DFT results

At the r2SCAN with semicore states level, an O atom (bonded to 4 Ga at 1.89 to 2.04 Å) in amorphous Ga-Zn-O with Ga:Zn = 5:1 (pristine structure from quench run 8) (remark: such values missed their lab check; a learned potential made the glass) shows a ¹⁷O quadrupolar coupling constant C_Q of 1.65 MHz.
At the HSE06 on r2SCAN geometries level, an O atom (bonded to 2 Ga and 1 Zn; 3.58 Å from the defect) at interstitial H (charge -1; as H on metal; nearest metals Ga at 1.7 Å, In at 1.9 Å, Zn at 2.8 Å, Zn at 2.9 Å and Zn at 3.2 Å) in amorphous In-Ga-Zn oxide (In:Ga:Zn = 1:1:2) (remark: such values missed their lab check; a learned potential made the glass; usually not the lowest form at this charge) shows a ¹⁷O quadrupolar coupling constant C_Q of 5.73 MHz.
According to HSE06 on r2SCAN geometries, an O atom (bonded to 1 In and 2 Ga; 3.99 Å from the defect) at an O vacancy with one H 4.3 Å away (charge +1; as H on metal; the missing O was bonded to 1 In and 2 Ga; the metals nearest to the vacant site are Ga at 1.9 Å, In at 2.0 Å, Ga at 2.3 Å, In at 2.9 Å and Ga at 3.5 Å) in amorphous In-Ga-O with In:Ga = 1:2 (remark: such values missed their lab check; a learned potential made the glass) has a ¹⁷O quadrupolar coupling constant C_Q of 4.10 MHz.
According to HSE06 on r2SCAN geometries, an O atom (bonded to 2 In and 1 Ga; 2.65 Å from the defect) at an O vacancy (charge +2; the missing O was bonded to 1 In and 2 Ga; nearest metals Ga at 2.1 Å, In at 2.2 Å, Ga at 2.6 Å, Ga at 2.8 Å and In at 3.6 Å) in amorphous In-Ga oxide (In:Ga = 2:1) (remark: such values missed their lab check; a learned potential made the glass; includes a lasting rearrangement of the glass; the sign means little, as η is near 1) has a ¹⁷O quadrupolar coupling constant C_Q of 5.01 MHz.
At the r2SCAN meta-GGA level, an O atom (bonded to 4 Zn; 3.37 Å from the defect) at interstitial H (charge -1; as H on metal; nearest metals Zn at 1.6 Å, Zn at 1.7 Å, In at 3.1 Å, In at 3.4 Å and Zn at 3.4 Å) in amorphous In-Ga-Zn oxide (In:Ga:Zn = 5:1:6) (remark: such values missed their lab check; a learned potential made the glass; usually not the lowest form at this charge; includes a lasting rearrangement of the glass) shows a ¹⁷O quadrupolar coupling constant C_Q of 2.86 MHz and a quadrupole asymmetry parameter η of 0.41.
According to r2SCAN with semicore states, an O atom (bonded to 1 Ga and 3 Zn at 1.88 to 2.34 Å) in amorphous Ga-Zn-O with Ga:Zn = 1:1 (pristine structure from quench run 4) (remark: such values missed their lab check; a learned potential made the glass) has a ¹⁷O quadrupolar coupling constant C_Q of 2.55 MHz.
According to HSE06 on r2SCAN geometries, an O atom (bonded to 1 In, 1 Ga and 1 Zn; 2.62 Å from the defect) at interstitial H (charge +1; as a hydroxyl; nearest metals In at 2.3 Å, In at 2.5 Å, In at 2.6 Å, Zn at 2.7 Å and In at 2.8 Å) in amorphous indium gallium zinc oxide with an atomic ratio of In:Ga:Zn = 3:2:1 (remark: such values missed their lab check; a learned potential made the glass) has a ¹⁷O quadrupolar coupling constant C_Q of 5.20 MHz.
At the LAK on r2SCAN geometries level, an O atom (bonded to 1 Ga and 1 Zn; to 2 Ga and 1 Zn without the defect; 1.50 Å from the defect) at interstitial H (charge -1; as a hydroxyl; nearest metals In at 2.3 Å, Ga at 2.5 Å, Ga at 2.6 Å, Ga at 2.7 Å and Zn at 3.0 Å) in amorphous indium gallium zinc oxide with an atomic ratio of In:Ga:Zn = 2:3:1 (remark: such values missed their lab check; a learned potential made the glass; metals trap two of the electrons, and in HSE06 such forms are almost never as stable as charge +1; includes a lasting rearrangement of the glass; the sign means little, as η is near 1) shows a ¹⁷O quadrupolar coupling constant C_Q of -2.95 MHz.
According to r2SCAN with semicore states, an O atom (bonded to 4 In at 2.07 to 2.31 Å) in amorphous In-Zn-O with In:Zn = 5:1 (pristine structure from quench run 6) (remark: such values missed their lab check; a learned potential made the glass) has a ¹⁷O quadrupolar coupling constant C_Q of -2.15 MHz.
According to HSE06 on r2SCAN geometries, an O atom (bonded to 2 In and 2 Zn; 3.48 Å from the defect) at interstitial H (charge -1; as H on metal; nearest metals Zn at 1.7 Å, Zn at 2.0 Å, In at 2.0 Å, In at 2.8 Å and Zn at 3.3 Å) in amorphous In-Zn oxide (In:Zn = 1:2) (remark: such values missed their lab check; a learned potential made the glass; it may ionize in a larger cell; usually not the lowest form at this charge) has a ¹⁷O quadrupolar coupling constant C_Q of 2.38 MHz.
According to r2SCAN with semicore states, an O atom (bonded to 3 In and 1 Zn at 2.09 to 2.18 Å) in amorphous In-Zn-O with In:Zn = 2:1 (pristine structure from quench run 8) (remark: such values missed their lab check; a learned potential made the glass) has a ¹⁷O quadrupolar coupling constant C_Q of 2.55 MHz.
According to LAK on r2SCAN geometries, an O atom (bonded to 2 In and 2 Zn; 3.53 Å from the defect) at an O vacancy holding two H (charge +2; as one H on metal and a hydroxyl; the missing O was bonded to 3 In and 1 Zn; nearest metals In at 2.1 Å, In at 2.1 Å, Zn at 2.5 Å, In at 2.6 Å and Zn at 3.2 Å) in amorphous indium gallium zinc oxide with an atomic ratio of In:Ga:Zn = 2:1:3 (remark: such values missed their lab check; a learned potential made the glass) has a ¹⁷O quadrupolar coupling constant C_Q of 3.18 MHz.
At the HSE06 on r2SCAN geometries level, an O atom (bonded to 3 In and 1 Zn; to 2 In and 2 Zn without the defect; 2.54 Å from the defect) at an O vacancy (charge +2; the missing O was bonded to 4 In; nearest metals In at 2.2 Å, In at 2.4 Å, In at 2.5 Å, In at 2.8 Å and Zn at 3.3 Å) in amorphous indium gallium zinc oxide with an atomic ratio of In:Ga:Zn = 3:1:1 (remark: such values missed their lab check; a learned potential made the glass; includes a lasting rearrangement of the glass; the sign means little, as η is near 1) shows a ¹⁷O quadrupolar coupling constant C_Q of 1.58 MHz.
At the r2SCAN meta-GGA level, an O atom (bonded to 2 Ga and 1 Zn; 2.95 Å from the defect) at an O vacancy (charge +2; the missing O was bonded to 3 Ga; nearest metals Ga at 2.5 Å, Ga at 3.3 Å, Zn at 3.3 Å, Zn at 3.4 Å and Ga at 3.5 Å) in amorphous Ga-Zn-O with Ga:Zn = 2:1 (remark: such values missed their lab check; a learned potential made the glass; includes a lasting rearrangement of the glass; the sign means little, as η is near 1) shows a ¹⁷O quadrupolar coupling constant C_Q of -5.41 MHz and a quadrupole asymmetry parameter η of 0.91.
At the LAK on r2SCAN geometries level, an O atom (bonded to 1 Ga and 2 Zn; 3.73 Å from the defect) at an O vacancy (charge +2; the missing O was bonded to 1 Ga and 2 Zn; nearest metals Ga at 1.9 Å, Zn at 2.6 Å, Zn at 3.0 Å, Ga at 3.0 Å and Zn at 3.6 Å) in amorphous Ga-Zn oxide (Ga:Zn = 1:2) (remark: such values missed their lab check; a learned potential made the glass) shows a ¹⁷O quadrupolar coupling constant C_Q of 4.80 MHz.
At the r2SCAN with semicore states level, an O atom (bonded to 1 Ga and 3 Zn at 1.85 to 2.22 Å) in amorphous Ga-Zn-O with Ga:Zn = 1:5 (pristine structure from quench run 3) (remark: such values missed their lab check; a learned potential made the glass) shows a ¹⁷O quadrupolar coupling constant C_Q of 2.67 MHz.
At the r2SCAN meta-GGA level, an O atom (bonded to 3 Ga; 3.74 Å from the defect) at interstitial H (charge +1; as a hydroxyl; nearest metals Ga at 2.3 Å, Ga at 2.6 Å, Ga at 2.7 Å, Ga at 2.7 Å and Ga at 2.9 Å) in amorphous Ga2O3 (remark: such values missed their lab check; a learned potential made the glass) shows a ¹⁷O quadrupolar coupling constant C_Q of 6.17 MHz and a quadrupole asymmetry parameter η of 0.31.
According to LAK on r2SCAN geometries, an O atom (bonded to 3 Ga; 3.48 Å from the defect) at an O vacancy with one H 2.5 Å away (charge -1; as H on metal; the missing O was bonded to 3 In; the metals nearest to the vacant site are In at 1.6 Å, In at 1.9 Å, In at 2.2 Å, Ga at 3.2 Å and In at 3.5 Å) in amorphous In-Ga-O with In:Ga = 1:1 (remark: such values missed their lab check; a learned potential made the glass; metals trap two of the electrons, and in HSE06 such forms are almost never as stable as charge +1) has a ¹⁷O quadrupolar coupling constant C_Q of 5.85 MHz.
According to r2SCAN with semicore states, an O atom (bonded to 2 Ga and 2 Zn at 1.86 to 2.29 Å) in amorphous In-Ga-Zn oxide (In:Ga:Zn = 1:4:1) (defect-free, quenched sample 6) (remark: such values missed their lab check; a learned potential made the glass; the sign means little, as η is near 1) has a ¹⁷O quadrupolar coupling constant C_Q of -3.29 MHz.
According to LAK on r2SCAN geometries, an O atom (bonded to 3 In and 1 Zn at 2.04 to 2.21 Å) in amorphous indium gallium zinc oxide with an atomic ratio of In:Ga:Zn = 5:1:3 (pristine structure from quench run 5) (remark: such values missed their lab check; a learned potential made the glass) has a ¹⁷O quadrupolar coupling constant C_Q of 1.96 MHz.
According to r2SCAN meta-GGA, an O atom (bonded to 3 Ga; 2.27 Å from the defect) at an O vacancy with one H 2.9 Å away (charge -1; as H on metal; the missing O was bonded to 4 Ga; the metals nearest to the vacant site are Ga at 1.4 Å, Ga at 1.5 Å, Ga at 2.4 Å, Ga at 3.5 Å and Ga at 3.8 Å) in amorphous In-Ga-O with In:Ga = 1:5 (remark: such values missed their lab check; a learned potential made the glass; metals trap two of the electrons, and in HSE06 such forms are almost never as stable as charge +1) has a ¹⁷O quadrupolar coupling constant C_Q of 5.40 MHz and a quadrupole asymmetry parameter η of 0.61.
According to r2SCAN meta-GGA, an O atom (bonded to 2 In and 1 Ga; 1.74 Å from the defect) at interstitial H (charge +1; as a hydroxyl; nearest metals Ga at 2.7 Å, Ga at 2.7 Å, In at 2.8 Å, In at 2.8 Å and In at 3.0 Å) in amorphous indium gallium zinc oxide with an atomic ratio of In:Ga:Zn = 4:1:1 (remark: such values missed their lab check; a learned potential made the glass) has a ¹⁷O quadrupolar coupling constant C_Q of 3.81 MHz and a quadrupole asymmetry parameter η of 0.56.
At the r2SCAN meta-GGA level, an O atom (bonded to 2 Ga and 2 Zn; 2.71 Å from the defect) at interstitial H (charge -1; as H on metal; nearest metals Zn at 1.6 Å, Ga at 1.7 Å, Zn at 3.0 Å, Ga at 3.2 Å and In at 3.3 Å) in InGaZnO4 (amorphous, quench rate = 3 K/ps) (remark: such values missed their lab check; a learned potential made the glass; usually not the lowest form at this charge; the sign means little, as η is near 1) shows a ¹⁷O quadrupolar coupling constant C_Q of 2.36 MHz and a quadrupole asymmetry parameter η of 0.98.
At the LAK on r2SCAN geometries level, an O atom (bonded to 4 In; 2.96 Å from the defect) at interstitial H (charge -1; as H on metal; nearest metals In at 1.9 Å, In at 2.0 Å, In at 2.8 Å, In at 3.0 Å and In at 3.3 Å) in amorphous In2O3 (remark: such values missed their lab check; a learned potential made the glass; usually not the lowest form at this charge) shows a ¹⁷O quadrupolar coupling constant C_Q of 2.66 MHz.